First-principles data

| compound | symmetry | system | method | remark | result |
|---|---|---|---|---|---|
| V-Pt compound VPt8 | I4/mmm | - | WC | - | DOS within ~0.4 eV of E_F 1.042 states/eV per atom |
| Pt3TeS2Se3 | Cm | - | rVV10 | - | DOS within ~0.4 eV of E_F 0.286 states/eV per atom |
| TlFeS2 | C2/m | neutral Tl interstitial, 32-atom cell | r²SCAN | doubtful: the cells may be in different spin or electronic states, so their differences needn't come from the stated change | DOS within ~0.4 eV of E_F 0.396 states/eV per atom |
| Y2Mo2O7 pyrochlore | - | substitutional lutetium impurity at the yttrium site (LuY), 1 out of 8 | PBEsol | - | DOS within ~0.4 eV of E_F 0.313 states/eV per atom; spin polarization near the Fermi level 81.81 %; net spin magnetization integrated over the cell 16 μB; largest local spin magnetic moment μ_spin 1.087 μB |
| titanium selenide (Ti5Se4) | I4/m | substitutional carbon impurity at the selenium site (CSe), 1 out of 12 | PBEsol | - | DOS within ~0.4 eV of E_F 0.783 states/eV per atom |
| In3BiTe4 | I4/mmm | neutral Te vacancy (next to 2 Bi and 4 In), 32-atom cell | HSE06 | - | DOS within ~0.4 eV of E_F 0.346 states/eV per atom |
| Ru-Rh-Al compound RuRh2Al3 | P4/mmm | neutral interstitial hydrogen (H_i), 24-site supercell | r2SCAN+SOC | - | DOS within ~0.4 eV of E_F 0.215 states/eV per atom |
| Sc-Pd-Pt-Bi compound Sc2PdPt8Bi | I4/mmm | distant pair | HSE06 | - | DOS within ~0.4 eV of E_F 0.400 states/eV per atom |
| MgRh3B | Amm2 | neutral Mg vacancy, 30-atom cell | HSE06 | - | DOS within ~0.4 eV of E_F 0.544 states/eV per atom |
| SnGeCSi5 | P222 | - | HSE06 | - | DOS within ~0.4 eV of E_F 0.079 states/eV per atom |
| Ti3NbRu3Co | Amm2 | neutral Ru vacancy (next to 2 Co, 2 Nb, 4 Ru and 6 Ti), 32-atom cell | SOGGA | - | DOS within ~0.4 eV of E_F 0.701 states/eV per atom; spin polarization near the Fermi level 13.70 %; net spin magnetization integrated over the cell 3.897 μB; largest local spin magnetic moment μ_spin 1.033 μB |
| Mg-Sc-Au-Al compound MgScAu4Al2 | R-3m | - | HSE06 | - | DOS within ~0.4 eV of E_F 0.310 states/eV per atom |
| cobalt nickel vanadium sulfide (Co4NiVS8) | R3m | neutral sulfur vacancy defect (Va_S) (next to 4 Co), 28-site supercell | r²SCAN | doubtful | DOS within ~0.4 eV of E_F 0.306 states/eV per atom; spin polarization near the Fermi level 19.20 %; net spin magnetization integrated over the cell 6 μB; largest local spin magnetic moment μ_spin 2.171 μB |
| titanium vanadium ruthenium oxide (Ti2VRuO6) | R3 | - | r²SCAN | - | DOS within ~0.4 eV of E_F 0.412 states/eV per atom; spin polarization near the Fermi level 69.88 %; largest local spin magnetic moment μ_spin 1.986 μB |
| iron nickel boride (Fe5Ni3B4) | Amm2 | - | HSE12s | - | DOS within ~0.4 eV of E_F 0.251 states/eV per atom; spin polarization near the Fermi level -18.27 %; largest local spin magnetic moment μ_spin 3.267 μB |
| Ca-Pt-Al compound CaPtAl2 | R3m | substitutional sodium impurity at the calcium site (NaCa), 1 out of 8 | r2SCAN+D3(BJ) | doubtful | DOS within ~0.4 eV of E_F 0.359 states/eV per atom |
| A15 Mo3Sn | - | substitutional bismuth impurity at the tin site (BiSn), 1 out of 8 | OFR2 | - | DOS within ~0.4 eV of E_F 0.596 states/eV per atom |
| copper vanadium selenide (Cu2VSe4) | P-42m | - | r²SCAN | - | DOS within ~0.4 eV of E_F 0.635 states/eV per atom |
| nickel silver telluride (Ni2AgTe3) | P-3m1 | neutral interstitial nickel (Ni_i), 36-site supercell | r2SCAN+rVV10 | - | DOS within ~0.4 eV of E_F 0.360 states/eV per atom |
| B3InSb3As | Pmm2 | - | HSE06 | - | DOS within ~0.4 eV of E_F 0.083 states/eV per atom |
| cerium iron boride (Ce5Fe2B6) | R-3m | - | HISS | - | DOS within ~0.4 eV of E_F 0.477 states/eV per atom |
| Hf3Ta2S2Se8 | P1 | substitutional iodine impurity at the selenium site (ISe) (site 1 of 8), 1 out of 16 | r2SCAN+D3(BJ) | - | DOS within ~0.4 eV of E_F 0.226 states/eV per atom |
| TaW6Mo | P4/mmm | Zr substituting for Ta, 1 in 4 | AM05 | - | DOS within ~0.4 eV of E_F 0.422 states/eV per atom |
| palladium zirconium tungsten selenide (PdZrWSe6) | - | neutral selenium vacancy defect (VSe) (site 2 of 6) in a sheet, 27-site supercell | PBEsol | - | DOS within ~0.4 eV of E_F 0.311 states/eV per atom |